DFT results

- grain-boundary diffusion of Zn along the (112̄2)[11̄00] symmetric tilt boundary of hcp Ru: GGA-PBEsol (remark: the same calculation in r2SCAN missed its lab check) energy penalty for substitutional occupancy by Zn relative to its most stable state there 0.00 eV, excess energy of the Zn_Ru–V_Ru defect complex over the most favorable Zn state there 2.30 eV